Calculated properties

clean Ru(0001) vs. a-Si₃N₄ bearing 4.3 NH₂/nm² and 4.3 NH/nm², initial uptake of bis(ethylcyclopentadienyl)ruthenium after the inhibitor bis(dimethylamino)dimethylsilane (100 Pa; a full layer wherever it stays), 10 Pa precursor partial pressure by transition-state theory on rev-vdW-DF2//r²SCAN+rVV10 (no better than guessing on published processes) (remark: this method missed its lab check on sticking probabilities; first steps on ideal surfaces, not a film's selectivity; one patch of a glass that a learned potential made; the slab has a lower form; this approach missed its lab check on selectivity; uptake on Ru(0001) is rough; uptake on Si3N4 is rough) => log10 of the uptake rate on Ru(0001) over that on Si3N4 (150 °C) 17.5, log10 of the uptake rate on Ru(0001) over that on Si3N4 (250 °C) 14.2, log10 of the uptake rate on Ru(0001) over that on Si3N4 (350 °C) 11.9